Computed values

crystal & space group & case & method & result \\
\hline
MgHfZnGa & Pmmm & +0.75% biaxial strain in the (010) plane & r2SCAN meta-GGA & longest Zn–X distance (X = first-shell neighbor) 2.989 Å; strain perpendicular to the (010) plane -0.514 % \\
ordered ZnS0.6Te0.4 & C2 & +3% axial strain in the [010] direction & HSE06 hybrid DFT & longest Zn–X distance (X = first-shell neighbor) 2.648 Å; mean lateral strain ε_lat -1.040 % \\